First-principles data

Calculations on the (001) surface of ZnWO4 in P2/c (9.9 Å film) with PBEsol yield an average nearest-neighbor distance of 1.845 angstrom, a height difference between the highest and lowest nuclei in the film of 9.296 angstrom and a minimum distance between any two atoms of 1.788 angstrom.
Calculations on Ga2CdPdSr(100) in P4/nmm, no. 129 (d_slab = 6.6 Å) with PBEsol yield an average nearest-neighbor distance of 2.689 angstrom, a height difference between the highest and lowest nuclei in the film of 4.434 angstrom and a minimum distance between any two atoms of 2.465 angstrom.